rev-vdW-DF2 run on GaAl(NH3)Se3 (P21) finished: net spin moment = 0.0 Bohr magnetons per atom
r2SCAN+U run on NiMnAl4O9 (Cc), (100) surface (remark: may be polar) finished: surface energy = 1.8 J/m²
r2SCAN+rVV10 run on CdIn₆P₈Sn (F4̄3m) finished: theoretical density = 4.76 g/cm3, energy relative to competing phases = 24 meV/atom, crystal binding energy relative to isolated atoms = 3.35 eV per atom
r2SCAN+rVV10 run on BeHgTe₂ (P4₂/m) finished: ΔH_f = -0.2 eV per atom
DFT-r2SCAN run on La₂N₆ReW (R3̄), neutral vacancy on the N sublattice, N-rich finished: E_form = -0.3 eV
DD-r2SCANH with spin-orbit coupling run on Ba2Ca3Si2N6 (C2/m) finished: calculated band gap = 3.4 eV
DFT-r2SCAN run on Ni₂ThY₂ (C2/m), species: H2 finished: energy liberated on incorporation of H₂ = 2.38 eV per molecule, relative mass taken up as H₂ in the first step = 0.38 %
r2SCAN+rVV10 run on PrRbSe₄ (P4/nbm) finished: shear modulus μ = 21 GPa, Young modulus = 54 GPa